First-principles data

HfSSe [No. 156]
functional: r2SCAN+D3(BJ)
E$_f$: -1.72 eV atom⁻¹

Sc4NiIr3 [I4/mmm]
functional: DFT (PBEsol)
calculated VBM–CBM gap: 0.00 eV

Rb₄SeSO₆ [P3m1]
functional: DFT (PBEsol)
arithmetic mean of the Voigt and Reuss shear moduli: 7.24 GPa
Young's modulus (Voigt–Reuss–Hill average): 19.85 GPa
elastic constant C$_{11}$: 44.95 GPa
elastic constant C$_{12}$: 22.75 GPa
elastic constant C$_{13}$: 17.14 GPa
elastic constant C$_{33}$: 32.39 GPa

InAlAsBi [P2221], on the lattice of InAlAsSb
functional: LDA (VWN)
calculated VBM–CBM gap: 0.00 eV

MoCdInF6 [P312]
functional: HSE06 hybrid DFT
remark: without LO-TO splitting
ω$_{max}$(Γ): 492 1/cm

InGaAsBi [P3m1]
functional: PET-OMAD-S (machine-learned potential)
arithmetic mean of the Voigt and Reuss shear moduli: 19.60 GPa
Young's modulus (Voigt–Reuss–Hill average): 51.49 GPa
elastic constant C$_{11}$: 73.35 GPa
elastic constant C$_{12}$: 36.49 GPa
elastic constant C$_{13}$: 26.02 GPa
elastic constant C$_{33}$: 89.97 GPa

Nb5Fe [P4/mmm], +0.8% biaxial strain in the (001) plane
functional: MEAM (force field)
elastic strain energy: 1.369 meV/atom
average of the two in-plane principal stresses (tension taken as positive): 1.589 GPa

MgCd$_2$HgTe$_4$ [No. 111], under 3 GPa pressure
functional: DFT (PBEsol)
wavenumber of the lowest-lying optical phonon at the Brillouin zone centre (negative if imaginary): 12.14 1/cm